Formula; Case; Functional; Remark; Harmonic wavenumber [cm-1]
α-cristobalite SiO2(101) with 4.9 single silanols per nm²; "band of the N-H stretch of NH bonded to N and Ru (one mode per cell) at the reacting site after the step O-Ru(EtCp)* + N2H4 → O-Ru(NHNH2)* + EtCpH (earlier: Ru(EtCp)(dmpd) binds at O-H and loses dmpd as Hdmpd; dmpd = 2,4-dimethylpentadienyl), 1.6 nm² cell"; rev-vdW-DF2; "such values missed their lab check in r2SCAN+rVV10; the product may have lower forms"; 3253